Calculated properties

orthorhombic MgZn2Te3 in Imm2, V_Mg×, 30-site supercell
functional: r2SCAN meta-GGA
mean outward shift of the defect site's first shell of neighbours: -0.184 Å
largest shift of a host atom: 0.267 Å

trigonal ordered In0.75Ga0.25Se in P3m1, V_In× (site 3 of 3), 32-site supercell
functional: PBE+D3(BJ)
mean outward shift of the defect site's first shell of neighbours: -0.771 Å
largest shift of a host atom: 1.337 Å

BiSbTe3 in P1, neutral Bi vacancy (site 1 of 3), 30-atom cell
functional: PBE+D3(BJ)
mean outward shift of the defect site's first shell of neighbours: -0.017 Å
largest shift of a host atom: 0.454 Å

monoclinic ordered Ge0.4Si0.6 in Cm, V_Ge× (next to 4 Si), 30-site supercell
functional: DFT (PBE)
mean outward shift of the defect site's first shell of neighbours: -0.216 Å
largest shift of a host atom: 0.260 Å

monoclinic NaLaW2O8 in C2, V_W× (site 1 of 2), 24-site supercell
functional: r2SCAN meta-GGA
mean outward shift of the defect site's first shell of neighbours: -0.399 Å
largest shift of a host atom: 1.135 Å

tetragonal Cs2RbI3 in I4/mmm, Cs_Rb×, 30-site supercell
functional: DFT (PBEsol)
mean outward shift of the defect site's first shell of neighbours: 0.086 Å
largest shift of a host atom: 0.098 Å

trigonal NbReSi in P31m, V_Si× (6-fold site), 27-site supercell
functional: DFT (PBE)
mean outward shift of the defect site's first shell of neighbours: -0.087 Å
largest shift of a host atom: 0.109 Å

orthorhombic ordered Sn0.75Ge0.25O2 in Pmmm, V_O× (site 4 of 4), 24-site supercell
functional: DFT (PBEsol)
mean outward shift of the defect site's first shell of neighbours: -0.097 Å
largest shift of a host atom: 0.156 Å

trigonal ordered In0.5Al0.5N in P3m1, V_N× (next to 1 Al and 3 In), 36-site supercell
functional: DFT (PBE)
mean outward shift of the defect site's first shell of neighbours: -0.061 Å
largest shift of a host atom: 0.251 Å

hexagonal ordered W0.25Mo0.75Te2 in P-6m2, V_Te× (site 2 of 4), 36-site supercell
functional: rev-vdW-DF2
mean outward shift of the defect site's first shell of neighbours: 0.479 Å
largest shift of a host atom: 1.764 Å

trigonal GaAl2PAs2 in P3m1, As_Al× (next to 3 As and 1 P), 24-site supercell
functional: DFT (PBEsol)
mean outward shift of the defect site's first shell of neighbours: 0.108 Å
largest shift of a host atom: 0.125 Å

TiTa2NbC4 in R3m, neutral Nb vacancy, 32-atom cell
functional: DFT (PBE)
mean outward shift of the defect site's first shell of neighbours: 0.040 Å
largest shift of a host atom: 0.066 Å

trigonal GaBSb2 in P3m1, Ga_Sb× (next to 4 B), 32-site supercell
functional: r2SCAN meta-GGA
mean outward shift of the defect site's first shell of neighbours: -0.088 Å
largest shift of a host atom: 0.095 Å

tetragonal Si2CGe in P-4m2, V_Ge×, 32-site supercell
functional: DFT (PBEsol)
mean outward shift of the defect site's first shell of neighbours: -0.441 Å
largest shift of a host atom: 0.563 Å

orthorhombic ordered In0.5Ga0.5P0.5Sb0.5 in P2221, In_Sb×, 32-site supercell
functional: DFT (PBE)
mean outward shift of the defect site's first shell of neighbours: -0.007 Å
largest shift of a host atom: 0.214 Å

tetragonal HfGeSi4N8 in I-4, V_Si×, 28-site supercell
functional: DFT (PBEsol)
mean outward shift of the defect site's first shell of neighbours: 0.199 Å
largest shift of a host atom: 0.592 Å

La2Pd5Au5 in P-3m1, neutral Au vacancy (8-fold site), 36-atom cell
functional: DFT (PBE)
mean outward shift of the defect site's first shell of neighbours: -0.129 Å
largest shift of a host atom: 0.234 Å

Cd4Hg2S5Te in P1, neutral S vacancy (site 3 of 5), 24-atom cell
functional: DFT (PBE)
mean outward shift of the defect site's first shell of neighbours: -0.118 Å
largest shift of a host atom: 1.641 Å

tetragonal CuInSe2 in P-4m2, V_Cu×, 32-site supercell
functional: r2SCAN meta-GGA
mean outward shift of the defect site's first shell of neighbours: -0.060 Å
largest shift of a host atom: 0.063 Å

tetragonal Li2S in I4/mmm, V_Li×, -1% biaxial strain in the (001) plane, 48-atom supercell
functional: DFT (PBEsol)
mean outward shift of the defect site's first shell of neighbours: 0.114 Å
largest shift of a host atom: 0.172 Å

monoclinic ordered Ge2.5Si0.5N4 in Pm, V_Ge× (site 1 of 5), 28-site supercell
functional: DFT (PBEsol)
mean outward shift of the defect site's first shell of neighbours: 0.073 Å
largest shift of a host atom: 0.196 Å

triclinic ordered PbS0.25Se0.25Te0.5 in P-1, Se_Pb× (next to 1 S, 2 Se and 3 Te), 32-site supercell
functional: DFT (PBE)
mean outward shift of the defect site's first shell of neighbours: 0.017 Å
largest shift of a host atom: 0.387 Å

tetragonal ordered Cd0.5Zn0.5Te in P-4m2, V_Cd×, 32-site supercell
functional: DFT (PBEsol)
mean outward shift of the defect site's first shell of neighbours: -0.287 Å
largest shift of a host atom: 0.297 Å

monoclinic ordered Sc0.75Al0.25N in C2/m, V_N× (next to 2 Al and 4 Sc), 48-site supercell
functional: r2SCAN meta-GGA
mean outward shift of the defect site's first shell of neighbours: 0.082 Å
largest shift of a host atom: 0.134 Å

orthorhombic Ca2PbO4 in Pbam, V_Pb×, 28-site supercell
functional: r2SCAN meta-GGA
mean outward shift of the defect site's first shell of neighbours: 0.262 Å
largest shift of a host atom: 0.333 Å

trigonal Na14Mn2O9 in P-3, V_Na× (site 1 of 3), 25-site supercell
functional: r2SCAN meta-GGA
mean outward shift of the defect site's first shell of neighbours: 0.198 Å
largest shift of a host atom: 0.242 Å

tetragonal Ti3NbN4 in P4/mmm, V_N× (next to 1 Nb and 5 Ti), 32-site supercell
functional: DFT (PBE)
mean outward shift of the defect site's first shell of neighbours: 0.044 Å
largest shift of a host atom: 0.070 Å

rhombohedral TiSiC2 in R3m, V_Ti×, 28-site supercell
functional: DFT (PBEsol)
mean outward shift of the defect site's first shell of neighbours: 0.031 Å
largest shift of a host atom: 0.205 Å

rhombohedral InGa3Al2P6 in R3, Ga_P× (site 3 of 4), 24-site supercell
functional: DFT (PBEsol)
mean outward shift of the defect site's first shell of neighbours: 0.077 Å
largest shift of a host atom: 0.161 Å

BaSrAl8 in C2/m, neutral Al vacancy (site 3 of 3), 30-atom cell
functional: DFT (PBE)
mean outward shift of the defect site's first shell of neighbours: -0.120 Å
largest shift of a host atom: 0.226 Å

hexagonal Ta5Si3 in P63/mcm, V_Ta× (8-fold site), 32-site supercell
functional: DFT (PBEsol)
mean outward shift of the defect site's first shell of neighbours: -0.102 Å
largest shift of a host atom: 0.113 Å

BeTiCTe in R3m, neutral C vacancy, 28-atom cell
functional: DFT (PBEsol)
mean outward shift of the defect site's first shell of neighbours: 0.722 Å
largest shift of a host atom: 0.952 Å